Simulation summary

- SrV2O5 (space group Pmmn): Meep, on r²SCAN+U with the gap of HSE06 wire grid's extinction ratio at 365 nm 0.6 dB, wire grid's transmittance at 365 nm 95 %
- La4Se3O7 (space group P-1), temperature: 300: Boltzmann equation in PET-MAD, on a structure that the potential relaxed and DFT didn't mean lattice thermal conductivity at 300 K by the Boltzmann equation in a learned potential 1.27 W/(m K), lattice thermal conductivity in its best direction at 300 K by the Boltzmann equation in a learned potential 1.73 W/(m K), lattice thermal conductivity in its worst direction at 300 K by the Boltzmann equation in a learned potential 0.59 W/(m K), ratio of the best direction's lattice thermal conductivity to the worst's at 300 K by the Boltzmann equation in a learned potential 2.91, mean lattice thermal conductivity with one isotope of each element at 300 K by the Boltzmann equation in a learned potential 1.28 W/(m K), mean width of the phonons, as a share of their frequency, at 300 K by the Boltzmann equation in a learned potential 4.02 %
- Sc3Pd7Au2 (space group P4/mmm): r²SCAN+rVV10 density 11.14 g/cm³, energy above competing phases -4 meV/atom, cohesive energy 5.18 eV/atom, states at Fermi level 0.16 per eV per atom
- In5AsP4(310) surface (space group Cmc2_1): r²SCAN+rVV10 surface energy 0.7 J/m²
- In3AlSe4 (space group P3m1): DFT (r2SCAN) net magnetic moment 0.0 μB per atom
- MnGeO4(11-1) surface (space group P2/c): DFT (r2SCAN) surface energy 1.6 J/m²
- SmPd4Ag5 (space group P4/mmm): DFT (r2SCAN) formation energy -0.4 eV per atom
- YScSi2O4N2 (space group Pbca): DFT (r2SCAN) shear modulus 94 GPa, Young's modulus 235 GPa